First-principles data

hybrid DFT (HSE06) gives Sn substituting for Ti in BaTiO3 [Amm2] (1 in 8) a calculated widest gap in the density of states around E_F of 3.919 eV and a calculated ε(lowest unoccupied) − ε(highest occupied) of 3.919 eV. As measured, BaTiO3 (P4mm) has a band gap of 3.3 eV (n-type).
DFT (r2SCAN) gives Cd8ZrTi3O16 [P2] an effective mass of electrons of 0.41 mₑ.
hybrid DFT (HSE06) gives the (111) surface of La6In2N [Fm-3m] (11.6 Å film) a calculated band gap of 0.0 eV.
optB88-vdW predicts that the (101) surface of AgPbSeF [P4/nmm] (11.2 Å film) has an ionization energy of 5.2 eV.
r²SCAN+D3(BJ)-ATM+SOC gives La substituting for Ba in BaYBSe4 [P21/m] (1 in 8) (remark: doubtful: it includes the strain energy of another functional's geometry) a substitution energy of 1.3 eV.
MACE-MPA-0 (machine-learned potential) predicts that Ag substituting for Mo in Mo3Al2C [P4132] (1 in 12) has a substitution energy of 1.7 eV.
HISS predicts that the (101) face of Cd₂GeSe₄ [I-42m, no. 121] (film thickness 5.2 Å) has a calculated lowest direct band-gap energy E_dir of 3.460 eV.
DFT (r2SCAN) gives a Pd-on-P substitution in Ag₃PSe₄ [Pmn2₁, no. 31] (1-in-4 replacement) a substitution energy of 1.4 eV.
DFT (LDA) gives the (10-10) surface of HfTaN2 [P-3m1] (10.3 Å film) an electronic DOS in a window of about ±0.2 eV centered on the Fermi energy of 0.117 states/eV per atom.
DFT-PBEsol gives CrFeSi₂Y [I-4m2, no. 119] a polycrystalline transverse sound velocity of 3.530 km s⁻¹ and a Debye temperature from elastic wave velocities of 473.5 K.
DFT (r2SCAN) predicts that AlS₂Sn [R-3m, no. 166] has an electronic DOS in a window of about ±0.4 eV centered on the Fermi energy of 0.172 states/eV per atom.
DFT-PBEsol predicts that As₄Co₃P₄Rh [P1, no. 1] (remark: doubtful) has a hole conductivity effective mass (directional harmonic mean) of 0.293 mₑ.
DFT (r2SCAN) predicts that neutral interstitial N in Ni₅Si [Cmmm, no. 65] (cell size N_atoms = 36) (remark: doubtful) has a cell spin magnetic moment of 6.862 Bohr magnetons.
DFT (r2SCAN) gives ordered Hf₀.₅Ti₁.₅GaSi₂ [Cm, no. 8] an electronic DOS in a window of about ±0.4 eV centered on the Fermi energy of 0.483 states/eV per atom and an enthalpy of mixing ΔH_mix from the Immm end members Hf₂GaSi₂ and Ti₂GaSi₂ of 10.07 meV atom⁻¹.
OFR2 predicts that the (001) face of Ga₄Rh [P-42₁c, no. 114] (film thickness 9.7 Å) (remark: doubtful: it includes the strain energy of another functional's geometry) has a surface energy σ of 1.1 J m-2.
DFT (LDA) gives Cu₇Ni₃ [C2/m, no. 12] an electronic DOS in a window of about ±0.2 eV centered on the Fermi energy of 0.623 states/eV per atom.
r²SCAN+rVV10 predicts that an Ag-on-Mg substitution in spinel GeMg₂O₄ (1-in-16 replacement) has a cell spin magnetic moment of 1 Bohr magnetons and a maximum atom-resolved spin moment of 0.446 Bohr magnetons.
DFT (r2SCAN) gives Au substituting for Zn in Ba2ZnAs2 [C2/c] (1 in 6) (remark: doubtful: it includes the strain energy of another functional's geometry) a substitution energy of 1.1 eV.
DFT (r2SCAN) predicts that neutral interstitial O in ordered ScTe₀.₂₅Se₀.₇₅ [Pmmm, no. 47] (cell size N_atoms = 32) (remark: doubtful: the average over energy may be far from the value at the Fermi level itself, and can even change the other way) has an electronic DOS in a window of about ±0.4 eV centered on the Fermi energy of 0.586 states/eV per atom.
HSE03 predicts that Ga8N3P3Sb2 [P1] has an electronic DOS in a window of about ±0.4 eV centered on the Fermi energy of 0.075 states/eV per atom.
DFT-PBEsol predicts that a Bi-on-Si substitution in Mg₂SiTe₄ [I-42m, no. 121] (1-in-8 replacement) has a substitution energy of 0.9 eV.
hybrid DFT (HSE06) gives a Ge-on-In substitution in AgIn₂SbTe₂ [Cm, no. 8] (1-in-12 replacement) (remark: doubtful: it includes the strain energy of another functional's geometry) a substitution energy of 1.5 eV.
HSE06+D3 predicts that a 2D slab of Br₂PtSe₂ [C2/m, no. 12] (layer count 2) has a cleavage energy E_cl of 0.2 J m-2.
DFT (r2SCAN) predicts that the (110) face of CoCu₃Sc₄ [P4/mmm, no. 123] (film thickness 6.7 Å) has a total magnetic moment per atom of 0.1 Bohr magnetons per atom.